First-principles data

Calculations on the gas-phase dissociation SiH3(SMe)⁺ → SiH3 + SMe⁺ with ωB97M-V//ωB97X-D3(BJ) (remark: not checked against measurements) yield a dissociation energy at 0 K of 3.88 eV.